First-principles data

## Ca5P4 (Cmce)
r2SCAN meta-GGA results
P 3p PDOS per atom integrated over occupied states: 4.7
centre of gravity of the occupied P 3p states with respect to the top of the valence band: -2.00 eV